Formula, Space group, Case, experimental value, Functional, Remark, Computed Eg [eV]
BaCaTi2O6, I-42m, -, -, DFT (LDA), -, 1.96
Be3ZnS2Te2, R3m, -, -, hybrid DFT (HSE06), -, 2.50
Mg2Cd, Cmcm, "(001) face, 7.6 Å thick layer", -, DFT-PBE, -, 0.00
Mg2SO, P4/mmm, -, -, DFT-PBE, -, 3.05
SbBN2, R3m, "(11-20) face, 8.6 Å thick layer", -, DFT-PBEsol, "doubtful: the cells may differ in a second way, such as a distortion that only some of them made, so their differences needn't come from the stated change", 1.78
PdPtHgTe3, C2/m, -, -, PW91, -, 0.00
AgO4I, I41/a, "(001) face, 8.8 Å thick layer", bulk AgO4I (I41/a): band gap 1.69 eV (direct), DFT (r2SCAN), -, 0.82
tetragonal tungstic oxide, P4/nmm, -, WO3 (P21/c): band gap 2.7 eV (n-type), GW (G0W0@PBE), -, 1.08
dizirconium silicide, I4/mcm, "(101) face, 8.2 Å thick layer", "bulk Zr2Si (tetragonal, I4/mcm): band gap 0 eV (metallic, no gap)", DFT (LDA), -, 0.00
NbSnPtSe4S2, -, nanosheet, -, SCAN, -, 0.00
Ir3CuCo2Al6, P-3m1, "(10-10) face, 10.9 Å thick layer", -, DFT-PBE, -, 0.00
Ga4AlAs5, Cm, "(010) surface, 8.2 Å film", "Al0.2Ga0.8As (alloy, F-43m): band gap 1.7 eV (film, host layers of quantum well solar cell)", PBE0@PBE, -, 2.42
Zn2SSe, P3m1, "(11-20) surface, 7.8 Å film", -, DFT (LDA), -, 2.33
ZnInAlO4, R3m, "(11-20) face, 8.2 Å thick layer", -, HSE03, -, 2.91
MnP-type NiSi, Pnma, -, "band gap 0 eV (metallic, no gap)", AM05, -, 0.00
In9Ga3Se9Te2S, P31m, -, -, PBE+D3(BJ), -, 0.25